Calculated properties

Compound & System & Functional & Remark & Shortest centre–ligand Mo–F bond distance [Å] & Longest center-to-ligand Mo–F distance [Å] & Molybdenum–nitrogen distance [Å] & F-Mo-F bond angle (min.) [deg] & ∠(F–Mo–F)_max [deg] & Smallest F–Mo–N bond angle [deg] \\
\hline
gaseous MoF5(NiPr2)⁺ & doublet, cation of: (diisopropylamido)pentafluoromolybdenum & ωB97X-D3(BJ) & the ion is at best metastable & 1.790 & 1.800 & 2.150 & 88 & 171 & 81 \\